DFT results

Task: estimate the r²SCAN result for a substitutional gallium impurity at the cobalt site (Ga(Co)) (site 2 of 3) in Ti₆Co₅Cu [Immm, No. 71] (1 in 10).
Answer: D(E) averaged from about 0.4 eV below to about 0.4 eV above EF 0.746 states/eV per atom, DOS spin polarization near EF 43.64 %, M_tot per cell 7.273 μB and highest spin magnetic moment among all atomic sites 1.525 μB

Q: What does r²SCAN give for a neutral scandium vacancy defect (Vac(Sc)) in ScTiPd₂ [P4/mmm, No. 123] (32-atom cell)?
A: The mean outward displacement of first-shell atoms from the defect site is 0.008 angstrom and the maximum atomic displacement in the host lattice is 0.305 angstrom.

Task: estimate the r²SCAN+SOC result for Pd₃Sb₂ [Ibam, No. 72].
Answer: D(E) averaged from about 0.4 eV below to about 0.4 eV above EF 0.372 states/eV per atom

Task: estimate the PBEsol result for Ag₈In [I4/mmm, No. 139].
Answer: atomic volume 17.1 Å³ per atom

Task: estimate the optB88-vdW result for Zr₆MnPb₂ [P6̄2m, No. 189] (remark: doubtful: it includes the strain energy of another functional's geometry).
Answer: formation enthalpy -0.20 eV/atom

Task: estimate the vdW-DF-C09 result for the (110) surface of FeCoPdNi [P4mm] (7.2 Å film).
Answer: electron work function 4.63 eV

As measured, Cu3Ge (ε1, orthorhombic, Pmmn) has a work function of 4.47 eV (film, epitaxial on c-plane sapphire, average, calibrated against HOPG, KPFM).
Q: What does r²SCAN+D3(BJ) give for the (100) surface of ε1-Cu3Ge [Pmmn] (10.4 Å film)?
A: The electron work function is 4.80 eV.

Task: estimate the HSE12s result for Li₄OBr₂ [I4/mmm, No. 139].
Answer: calculated band gap 6.28 eV

Task: estimate the HSE06 result for a neutral Pd vacancy (12-fold site) in YPd5Sn [P4/mmm] (28-atom cell, from the pure elements) (remark: doubtful: it includes the strain energy of another functional's geometry).
Answer: energy of formation 2.05 eV

Q: What does PET-OMat-S (machine-learned potential) give for YIr₄Ge₆ [I4̄2m, No. 121]?
A: The shear modulus (VRH average) is 61.96 GPa, the Hill Young's modulus EH is 162.9 GPa, the c11 is 251.1 GPa, the c12 is 84.75 GPa, the c13 is 89.00 GPa and the c33 is 291.2 GPa.

Task: estimate the HSE06 result for SrScPd₂Al [I4̄m2, No. 119].
Answer: calculated band gap 0.00 eV

Task: estimate the r²SCAN result for NaTi₅Se₈ [C2/m, No. 12].
Answer: D(E) averaged from about 0.4 eV below to about 0.4 eV above EF 0.670 states/eV per atom

Q: What does SCAN+rVV10 give for Ba₂Sr₂PbGeS₈ [Pm, No. 6] (remark: doubtful: it includes the strain energy of another functional's geometry)?
A: The formation enthalpy is -1.60 eV/atom.

Task: estimate the PBEsol result for TaMnRuGa [F4̄3m, No. 216].
Answer: atomic volume 13.7 Å³ per atom

Q: What does PBEsol give for the (100) face of BaZn₂Al₅ [Immm, No. 71] (10.6 Å film)?
A: The electron work function is 3.71 eV.

Q: What does HSE06 give for As substituting for Se (site 4 of 4) in BaGe3Se4 [Pm] (1 in 16) (remark: doubtful: the cells may differ in a second way, such as a distortion that only some of them made, so their differences needn't come from the stated change)?
A: The calculated largest energy gap near the Fermi level is 0.827 eV and the calculated E_LUMO − E_HOMO is 0.000 eV.